{"formula": "TbBO3", "sg": "C2/c, monoclinic", "xc": "HSE06", "remark": "4f levels left out", "computed lowest direct bandgap [eV]": 7.16}
{"formula": "ordered Cs2Mg1.5Hg1.5Te4", "sg": "I222, orthorhombic", "xc": "r²SCAN+rVV10", "computed lowest direct bandgap [eV]": 1.74}
{"formula": "In3S4 (indium sulfide)", "sg": "P-43m, cubic", "xc": "r2SCAN", "mass density [g/cm3]": 4.03, "energy above the convex hull of competing phases [meV/atom]": 138, "cohesion energy [eV per atom]": 3.33, "DOS(E_F) [per eV per atom]": 0.34}
{"formula": "Be2AlVO6 (beryllium aluminum vanadium oxide)", "sg": "C2, monoclinic", "xc": "r2SCAN", "volume per atom [Å³/atom]": 8.5}
{"formula": "Ga2LiSbTe2", "sg": "I-4m2, tetragonal", "case": "start: r²SCAN, carriers: holes", "xc": "G0W0 from r²SCAN, with spin-orbit coupling where it matters, at 300 K", "m*_DOS (holes, G0W0) [mₑ]": 0.37}
{"formula": "GaAs5", "sg": "Pna21", "xc": "r²SCAN+rVV10", "volume per atom [Å³/atom]": 23.5}
{"formula": "BaW6O12", "sg": "R-3", "case": "temperature: 300, grain: 50", "xc": "r2SCAN", "lattice thermal conductivity κ_L in the c direction at room temperature from the phonon BTE with the r2SCAN functional [W/(m·K)]": 5.49, "bulk-normalised phonon thermal conductivity κ_ph/κ_ph,bulk at grain size d = 50 nm and T = 300 K (r2SCAN) [%]": 51}
{"formula": "CsNd2Br7 (cesium neodymium bromide)", "sg": "Cmc2_1, orthorhombic", "xc": "HSE06", "remark": "4f levels left out", "computed VBM–CBM gap [eV]": 4.44}
{"formula": "Mo4C3 (molybdenum carbide)", "sg": "C2/m, monoclinic", "case": "(31-1) surface", "xc": "LDA", "WF [eV]": 4.59}
{"formula": "BeSc2S4 (beryllium scandium sulfide)", "sg": "Fd-3m, cubic", "xc": "r2SCAN", "G [GPa]": 48, "tensile modulus [GPa]": 122}
{"formula": "ZnRh2O4 (zinc rhodium oxide)", "sg": "Fd-3m, cubic", "case": "temperature: 300", "xc": "r2SCAN", "maximum directional lattice thermal conductivity at room temperature from the Boltzmann transport equation with r2SCAN [W/(m·K)]": 52.62, "isotopically pure average lattice thermal conductivity at room temperature (r2SCAN, BTE) [W/(m·K)]": 54.85, "r2SCAN BTE 4ph share of heat-carrying phonon scattering at room temperature [%]": 6.2, "κ-weighted median phonon MFP (r2SCAN, BTE, 300 K) [nm]": 180.5, "lattice thermal conductivity along the a axis at room temperature from the Boltzmann transport equation with r2SCAN [W/(m·K)]": 52.62, "lattice thermal conductivity along the b axis at room temperature (BTE, r2SCAN) [W/(m·K)]": 52.62}
{"formula": "kyanite (Al2SiO5)", "sg": "P-1, triclinic", "xc": "G0W0 from r²SCAN", "computed lowest direct G₀W₀ quasiparticle gap including SOC [eV]": 9.46, "computed E_g,dir − E_g (G0W0+SOC) [eV]": 0.13}